According to PBE+D3(BJ), Ca3AsBiO7 (space group I4mm) has a volume per atom of 14.5 Å3/atom.
According to GGA-PBE, NbMo₃N₄ (space group P2/m) has a volume per atom of 10.3 Å3/atom.